cubic CoTa in Pm3̄m, constrained to the VCo lattice
functional: MACE-MPA-0 (machine-learned potential)
remark: without LO-TO splitting
highest phonon wavenumber at q = 0 (without LO–TO splitting): 234 cm^-1

monoclinic S₄Te₃Y₄ in C2/m, [100], [010] shear strain component = +3.6%
functional: PBEsol
remark: without LO-TO splitting
highest phonon wavenumber at q = 0 (without LO–TO splitting): 322 cm^-1

tetragonal CaMgRb₂Sb₂ in P4̄m2
functional: LDA
remark: without LO-TO splitting
highest phonon wavenumber at q = 0 (without LO–TO splitting): 229 cm^-1

monoclinic AsBBaS₄ in C2/m
functional: PBEsol
remark: without LO-TO splitting
highest phonon wavenumber at q = 0 (without LO–TO splitting): 940 cm^-1

MnAlF5 in Immm, +1.6% biaxial strain in the (100) plane
functional: CHGNet 0.3.0 (machine-learned potential)
remark: without LO-TO splitting
highest phonon wavenumber at q = 0 (without LO–TO splitting): 611 cm^-1

orthorhombic Mg₂PdPtSi₄Sr₂ in C222, +0.75% biaxial strain parallel to (100)
functional: r2SCAN
remark: without LO-TO splitting
highest phonon wavenumber at q = 0 (without LO–TO splitting): 382 cm^-1

CaAu2P4 in I4/mmm
functional: SevenNet-0 (machine-learned potential)
remark: doubtful: it relaxed to a cell whose proportions differ from the given one's by over 8%; without LO-TO splitting
highest phonon wavenumber at q = 0 (without LO–TO splitting): 382 cm^-1

CuNb2Sb3 in P-4m2, -0.75% uniaxial strain along [001]
functional: r2SCAN
remark: without LO-TO splitting
highest phonon wavenumber at q = 0 (without LO–TO splitting): 228 cm^-1